First-principles data

crystal, space group, theory, enthalpy of formation [eV atom⁻¹]
ordered Ge0.5Sn2.5C, Pmm2, DFT (PBEsol), 0.6